Calculated properties

Formula & Method & Remark & Thermochemical threshold energy at 0 K [eV] \\
\hline
gas-phase dissociative ionization e⁻ + SnMe3(iPr) → SnMe3⁺ + iPr + 2 e⁻ & ωB97M-V//ωB97X-D3(BJ) & not checked against measurements & 8.95 \\
the gas-phase ion-pair formation e⁻ + SeMe(SiH3) → Se(SiH3)⁻ + CH3⁺ + e⁻ & B2GP-PLYP-D3(BJ)//ωB97X-D3(BJ) & not checked against measurements & 9.77 \\